First-principles data

Gd2PbSi2S8 (Cc) | r2SCAN meta-GGA | formation energy from the elements: -1.40 eV atom⁻¹
Al4Rh5Zr (P4/mmm) | r2SCAN meta-GGA | formation energy from the elements: -1.09 eV atom⁻¹
CaB6O10 (P21/c) | r2SCAN meta-GGA | formation energy from the elements: -2.73 eV atom⁻¹
Na2CuFeF7 (C2/c) | r2SCAN+U | formation energy from the elements: -2.59 eV atom⁻¹
Sb2F13 (P-1) | r2SCAN+rVV10 | formation energy from the elements: -1.92 eV atom⁻¹
CuPdRhSc (Pmmm) | r2SCAN meta-GGA | formation energy from the elements: -0.67 eV atom⁻¹
C7H2BrF4NO (P-1) | r2SCAN+rVV10 | formation energy from the elements: -0.49 eV atom⁻¹
Ni4TiHf2As4 (Pm) | r2SCAN meta-GGA | formation energy from the elements: -0.78 eV atom⁻¹